Ba$_{2}$OsBiO$_{6}$ [R$\bar{3}$], pressure: 1.5 GPa by HISS (remark: not the ground state) => maximum local spin moment 1.763 Bohr magnetons
RbK3Zn2Se4 [Cm] by GGA-PBEsol (remark: without LO-TO splitting) => highest phonon wavenumber at q = 0 (without LO–TO splitting) 223 cm-1